## SiH3CH3 adsorbed on Si-terminated tetragonal MoSi2(112) precovered with 3.6 (Cp) per nm², 1.65 nm² cell
rev-vdW-DF2 results
remark: this method missed its lab check on clean surfaces; the search may have missed a lower arrangement of the layer; the clean surface's cell may differ in width
change in E<sub>ads</sub> with respect to the pristine surface (positive = less strongly bound): 0.01 eV

## interstitial C near the interface of SiO2 on 4H-SiC(1-100), 0.6 Å into the amorphous SiO2 from interface 2, bonded to 1 O + 1 Si at charge +2, bonded to 3 Si at charge -2, Fermi level at the VBM of 4H-SiC, against graphite
HISS results
remark: one site in one model; includes a wider rearrangement of the stack; not checked against measurements
formation energy for a defect charge of -1: 7.73 eV

## hafnon (HfO<sub>4</sub>Si), Ni<sub>Hf</sub> defect
r2SCAN meta-GGA results
Bader charge on Ni for defect charge state q = +2: 1.62 e
Bader charge on Ni for defect charge state q = -1: 1.64 e
Bader charge on Ni for defect charge state q = -2: 1.41 e
Bader charge on Ni for defect charge state q = -3: 0.87 e

## 2H-AlN, C<sub>N</sub>–Hf<sub>Al</sub> complex, charge -1, spin 1/2, about Cs symmetry, nucleus: Al with 4 N at 1.85 to 1.91 Å, 5.29 Å from the atom with the most spin
PBEsol on HSE06 geometries results
²⁷Al quadrupolar coupling constant: 2.24 MHz
Voronoi atomic spin population ρ: 0.013 electrons

## Ni (space group Fm-3m, #225), {100}-microfaceted close-packed step (A step) on the (111) surface, unreconstructed, one layer high, from the vicinal (112) surface with terraces 5.7 Å wide
RPBE on rescaled PBEsol geometries results
remark: such dipoles came out smaller than the few measured ones
step dipole moment per repeat unit (positive when it reduces the work function): 0.115 D

## As vacancy near the interface of pseudomorphic In<sub>0.5</sub>Ga<sub>0.5</sub>P on GaAs(001), 4.9 Å into the GaAs from interface 1, at a site bonded to 4 Ga
HSE06 hybrid DFT results
remark: one site in one model; this method missed its lab check
isotropic hyperfine coupling constant A<sub>iso</sub> of the 69Ga nucleus with the most spin density, charge state +2: 484.3 MHz

## diamond cubic Si, Au<sub>Si</sub>–Fe<sub>i</sub> complex, charge +1, spin 1, about Cs symmetry, nucleus: Si with 4 Si at 2.35 to 2.41 Å and 1 Fe at 2.66 Å, 2.66 Å from the atom with the most spin
PBEsol on HSE06 geometries results
remark: another electronic state than HSE06's; may be spin-contaminated; the isotropic part lacks core polarization
²⁹Si a<sub>iso</sub>: -3.94 MHz
anisotropic ²⁹Si hyperfine constant b (A∥ = a + 2b): -1.60 MHz

## amorphous ZnSnO<sub>3</sub> network, reaction Zn-O + H2O → Zn-OH + H-O of one molecule with one Zn-O bond, at one 2.01 Å bond picked for a low transition state, with the attacked Zn bonded to 4 O, and the leaving O to 2 Sn and 1 Zn at angles of 98° and 132° to the bond
r²SCAN on r²SCAN+rVV10 geometries results
remark: not checked against measurements; a learned potential made the glass; other bonds change too; the search is unsure in glasses with a metal; includes a lasting rearrangement of the glass
energy of the molecular precursor state relative to the gas-phase molecule plus the empty glass: -0.27 eV

## monoclinic ZrO2 (space group P21/c), Hf on Zr's site next to interstitial O, charge -1, spin 1/2, about C1 symmetry, nucleus: Zr with 8 O at 2.06 to 2.37 Å, 2.35 Å from the atom with the most spin
r²SCAN on HSE06 geometries results
remark: this charge is never the stable one
⁹¹Zr nuclear quadrupole coupling constant (NQCC): -32.6 MHz
Voronoi atomic spin population ρ: -0.005 electrons

## rutile (O<sub>2</sub>Ti), Os<sub>Ti</sub> defect, charge 0, spin 1, about D2h symmetry, nucleus: Ti with 6 O at 1.91 to 2.00 Å, 3.59 Å from the atom with the most spin, mean of 4 alike
r²SCAN on HSE06 geometries results
remark: not checked against measurements
C<sub>Q</sub>(⁴⁷Ti): -18.0 MHz

## bare hexagonal La2O3(0001), B atom (in B2H6; bonded to 4 H, and to La of the surface) of reacted B2H6 (rearranged), coverage 0.83 per nm²
r²SCAN+rVV10 results
remark: other products may be lower
shortest B–H bond length: 1.20 Å
length of the longest boron–hydrogen bond: 1.30 Å
interatomic distance of the B-La bond (adsorbate to substrate): 3.10 Å
z − z(top heavy atom of the adsorbate-free surface): 2.3 Å

## hydroxylated monoclinic HfO2(-111), with 2.3 terminal OH and 2.3 bridging OH per nm², after 4.6 exchanges per nm² of OH for Cl, one impact of a neutral 25 eV Ar atom, incident along the normal, on a line that passes 0.71 Å from Cl 1.5 Å above the top and 0.86 Å from Hf 0.8 Å below the top, slab at 0 K, depths below the host's highest atom, negative above it
r²SCAN molecular dynamics results
remark: one trajectory, not a mean
distance from the projectile to the nearest atom at 38.7 fs: 2.60 Å
distance from the projectile to the nearest atom at 50.7 fs: 2.45 Å
distance from the projectile to the nearest atom at 78.4 fs: 2.51 Å
distance from the projectile to the nearest atom at 107.6 fs: 2.37 Å
distance from the projectile to the nearest atom at 151.7 fs: 3.18 Å
distance from the projectile to the nearest atom at 179.3 fs: 3.47 Å

## gaseous WOF4(NHMe2), name: (dimethylamine)tetrafluorooxotungsten
G0W0@ωB97X-D3(BJ)//ωB97X-D3(BJ) results
remark: not checked against measurements
vertical ionization energy from occupied level 19 (counted from the HOMO, degenerate levels as one): 29.0 eV
vertical ionization energy from occupied level 20 (counted from the HOMO, degenerate levels as one): 29.8 eV
vertical ionization energy from occupied level 21 (counted from the HOMO, degenerate levels as one): 36.2 eV
vertical ionization energy from occupied level 22 (counted from the HOMO, degenerate levels as one): 36.8 eV

## diffusion of the F interstitial or interstitialcy along the Σ7 (21-30) twin boundary in WC-type TaN
RPBE results
remark: not checked against measurements
E<sub>m</sub> along [0001]: 1.68 eV
E<sub>m</sub> along [4-510]: 3.81 eV
lowest-direction migration energy relative to bulk: -1.69 eV
migration barrier in the easiest direction minus the bulk's, plus the segregation energy: -5.63 eV

## MeOH adsorbed on GaAs(100)-(2×2), ending in As dimers with one H each, coverage 0.78 per nm², intact
ωB97M-V//r²SCAN+rVV10 results
remark: not checked against measurements
adsorption energy, defined as E(adsorbate/surface) − E(surface) − E(free adsorbate): -0.44 eV

## HfZrO4 (space group Pc), F on O's site next to Y on Hf's site, polar orthorhombic phase, Hf and Zr in alternate (001) planes, charge -1, spin 1/2, on the O site with 1 Hf and 2 Zr at a mean 2.11 Å, about C1 symmetry, nucleus: O with 2 Zr at 2.14 to 2.17 Å and 2 Hf at 2.14 to 2.19 Å, 2.17 Å from the atom with the most spin
PBEsol on HSE06 geometries results
remark: this charge is never the stable one
isotropic part of the ¹⁷O hyperfine tensor: -0.39 MHz
uniaxial hyperfine constant b of the oxygen-17 nucleus (A∥ = a + 2b): -6.06 MHz
¹⁷O quadrupole coupling constant: -0.74 MHz
Voronoi atomic spin population ρ: 0.078 electrons

## alpha-Al2O3 (space group R-3c), Se on O's site, charge +4, Se relaxed off the site, like an interstitial beside a vacancy
HSE06 (partly with r²SCAN force constants) + T-matrix results
remark: not checked against measurements; the defect's scattering is probably a little low; a charged defect's resonance can depend on the cell's size
first (lowest) phonon-scattering resonance frequency, from phase shifts, whether sharp or broad: 3.4 THz

## cleavage of the Zr–O bond by HF in water for the Zr(OH)<sub>3</sub>-OZr(OH)<sub>3</sub> cluster model of ZrO<sub>2</sub>, 1 further explicit water, etchant at 1 mol/L, a path on which the metal first binds the new group
r²SCAN-D4/SMD//B3LYP-D4 results
remark: this method missed its lab check; rough, as its top isn't a saddle; the metal has fewer neighbors than in many solids, so may react far more easily than its film; the metal may hold too few waters; ωB97M-V's barriers on metals are below measured ones; forms with a further bridge, which can be much lower, were left out
Gibbs free energy barrier at 25 °C (largest rise from the reactants or any preceding minimum): 55.2 kJ/mol
log10(k<sub>Eyring</sub>/s⁻¹) per bond at 25 °C with 1 mol/L etchant: 3.1

## In-Ga-O in the amorphous phase (In:Ga at. ratio 3:1), O atom (of a hydroxyl; neighbours In at 2.20 Å (which has 5 O), In at 2.24 Å (6 O), In at 2.27 Å (6 O); H at 1.017 Å; 1.02 Å from the defect) at an O vacancy holding two H (charge +2; as one H on metal and a hydroxyl; the missing O was bonded to 4 In; nearest metals In at 2.2 Å, In at 2.2 Å, In at 2.2 Å, In at 2.7 Å and In at 3.8 Å)
r2SCAN meta-GGA results
remark: not checked against measurements; a learned potential made the glass; without the cell's charged background, about 0.2 eV higher per unit of positive charge; with the core hole its sign may differ
initial-state O 1s core-level binding energy shift relative to the O average in the defect-free film: 0.70 eV
initial-state oxygen 1s core-electron binding energy minus that of the same atom without the defect: 0.80 eV

## reaction in which H<sub>2</sub>O<sub>2</sub> oxidizes the Si-Si bond of the silicon model cluster Si(SiH<sub>3</sub>)F<sub>2</sub>-SiH<sub>3</sub> in water, 1 further explicit water, etchant at 1 mol/L, multistep oxidation
PBE0-D3(BJ)/SMD//B3LYP-D4 results
remark: this method missed its lab check; a structure keeps a stray imaginary mode
relative free energy of the third TS with respect to the separated reactants, Si-O forms, Si-Si breaks, O-O breaks and H transfers, 25 °C: 71.8 kJ/mol

## F-bearing amorphous SiO<sub>2</sub>, rearranged, one impact of a neutral 25 eV Xe atom, incident along the normal, aimed at a point 0.1 Å from the highest Si atom, on a line that passes 0.89 Å from F 0.8 Å above the top and 0.10 Å from Si 0.4 Å below the top, slab at 0 K, depths below the host's highest atom, negative above it
r²SCAN molecular dynamics results
remark: the total energy wasn't well conserved; one trajectory, not a mean; a learned potential made the glass
kinetic energy (KE) of the substrate atoms at a simulation time of 1.3 fs: 0.00 eV
kinetic energy (KE) of the substrate atoms at a simulation time of 11.6 fs: 0.00 eV
kinetic energy (KE) of the substrate atoms at a simulation time of 22.4 fs: 0.05 eV
kinetic energy (KE) of the substrate atoms at a simulation time of 33.6 fs: 1.45 eV
kinetic energy (KE) of the substrate atoms at a simulation time of 46.3 fs: 6.00 eV
kinetic energy (KE) of the substrate atoms at a simulation time of 62.8 fs: 7.42 eV

## hydrogen interstitial (H_i) in a-In-Sn-Zn-O with In:Sn:Zn = 1:1:1, 150-atom sample no. 1, Fermi level at the conduction band minimum, against ½H2
HISS results
remark: a learned potential made the glass; not checked against measurements; includes a lasting rearrangement of the glass
formation energy of a hydroxyl with two nearby trapped electrons at the most stable site in charge state -1: 0.07 eV

## 4H-SiC(000-1):H (1 ML H on the top C layer) after substitution of 6.1 H nm⁻² by F, removal of one surface atom as CF4(g), 0.98 nm² cell
RPBE//r²SCAN+rVV10 results
remark: not checked against measurements; a rebuilt layer, which a real surface needn't reach; an upper bound; on the hexagonally stacked one of this polytype's two terraces
ΔE<sub>removal</sub> at the most favorable site found, with any ligands drawn from the surface: 12.94 eV

## O<sub>2</sub>Ru (space group P4<sub>2</sub>/mnm, #136), interstitial F diffusion, at the highest saddle for diffusion along [001], F next to 2 Ru and 6 O
r2SCAN meta-GGA results
remark: run without spin, though r2SCAN would give the crystal moments
nearest F–Ru separation: 1.92 Å
nearest F–O separation: 2.11 Å
distance from F to the nearest ideal O lattice site: 1.44 Å
jump length of F: 1.29 Å

## In-Zn-O in the amorphous phase (In:Zn at. ratio 2:1), O atom (bonded to 3 In and 1 Zn at 2.01 to 2.26 Å), defect-free, quenched sample 4
LAK on r²SCAN geometries results
remark: such values missed their lab check; a learned potential made the glass
C_Q (e²qQ/h) of ¹⁷O: 1.18 MHz

## SiH<sub>3</sub> adsorbed on Cl-precovered Ru(0001) with 5.9 Cl atoms per nm², 1.02 nm² cell
RPBE//rev-vdW-DF2 results
remark: the same calculation in rev-vdW-DF2 missed its lab check on clean surfaces
formation energy referenced to gas-phase SiH<sub>4</sub> and H<sub>2</sub>: -1.02 eV
change in E<sub>ads</sub> with respect to the pristine surface (positive = less strongly bound): 0.93 eV

## reaction Rh(MeCp)(chd)* → Rh(cyclo[C(CH2)CHCHCHCH])(chd)* + H* on Rh(111) precovered with 7.6 O per nm², 1.57 nm² cell, chd: 1,3-cyclohexadiene
rev-vdW-DF2 results
remark: this method missed its lab check on clean surfaces' barriers; the layer has a lower arrangement that the search missed; the barrier may be too high, as the path starts above the reactants' lowest state; the layer rearranges into a higher form than its reference, and a lower one may exist; the search may have missed a lower arrangement of the layer; any barrier to entering the layer is left out
E<sub>TS</sub> − E(gas-phase reactant): -0.29 eV

## Ge (Fd-3m) with Mg on 1.56% of the Ge sites (6.8×10²⁰ cm⁻³), periodic array of neutral dopants, at the undoped r2SCAN lattice, no spin-orbit coupling, conduction band edge taken at L
TASK on r²SCAN geometries results
remark: the same calculation in HSE06 missed its lab check; the band is ill-defined at some k-points; the mass is rough, as the band is strongly mixed
hole optical effective mass: 0.344 m0
unscreened plasma energy ħω_p: 2.34 eV

## interfacial diffusion of Si at the W(110)/TiN(111) coincidence interface with N-terminated TiN, matched at 14:13 surface cells, rotated by 0.8°, TiN strained by 0.8% and -2.2%
RPBE results
remark: the same calculation in r2SCAN missed its lab check; an idealized interface
activation energy for migration of the Si–vacancy pair on W sites along [-111]: 2.67 eV
activation energy for migration of the Si–vacancy pair on W sites along [1-12]: 2.67 eV

## gaseous BMe3(NH3), name: amminetrimethylboron
binary-encounter-Bethe (BEB) theory on G0W0 levels//ωB97X-D3(BJ) results
remark: not checked against measurements
total ionization cross section at an incident electron energy of 70 eV: 16.0 Å²
total ionization cross section at an incident electron energy of 100 eV: 15.4 Å²
total ionization cross section at an incident electron energy of 200 eV: 12.0 Å²
total ionization cross section at an incident electron energy of 500 eV: 6.90 Å²
total ionization cross section at an incident electron energy of 1000 eV: 4.16 Å²

## Pt (space group Fm-3m, #225), Ru_Pt at the unstable stacking fault along the 1/6[11-2] slip path on (111)
r2SCAN meta-GGA results
remark: this method probably overstates the magnetism
magnetic moment of Ru at the site nearest the fault plane: 1.74 μB
μ(Ru) far from the fault: 1.58 μB

## Ge(100)-(2×1), with one OH and one H on each dimer, and every OH on the same side of the row, N atom (in C11H24HfN3; bonded to H, 2 C and Hf; donating an H bond to O) of reacted HfCp(NMe2)3 (turned into C11H24HfN3 (with H from the slab, on O)), coverage 0.78 per nm²
r²SCAN+rVV10 results
remark: other products may be lower
bond length d(N-H): 1.02 Å
bond length d(N-C): 1.47 Å
bond length d(N-Hf): 2.55 Å
H···O distance as donor D in D–H···O: 2.17 Å
z − z(top heavy atom of the adsorbate-free surface): 2.1 Å